| Formula | Space group | Case | Method | Remark | Result |
|---|---|---|---|---|---|
| zinc-blende InP | F-43m | interstitial O, neutral | HSE06 hybrid DFT | rough, as an atom is too loosely held to be harmonic | spring constant for stretching between oxygen and the closest phosphorus atom 31.6 eV/Å²; spring constant for stretching between oxygen and the closest indium atom 10.8 eV/Å²; bond-stretching force constant between oxygen and its 2nd closest indium atom 0.4 eV/Å²; bond-stretching force constant between oxygen and its 2nd closest phosphorus atom 1.2 eV/Å²; k_stretch(O–P) for the 3rd nearest P 1.2 eV/Å² |
| zinc-blende aluminum phosphide | - | O in an interstitial position (O_i), zero net charge | r2SCAN meta-GGA | rough, as an atom is too loosely held to be harmonic; its structure depends on the supercell's size | spring constant for stretching between oxygen and the closest phosphorus atom 30.8 eV/Å²; spring constant for stretching between oxygen and the closest aluminum atom 22.1 eV/Å²; bond-stretching force constant between oxygen and its 2nd closest aluminum atom 0.5 eV/Å²; k_stretch(O–Al) for the 3rd nearest Al 0.5 eV/Å²; bond-stretching force constant between oxygen and its 2nd closest phosphorus atom 1.8 eV/Å² |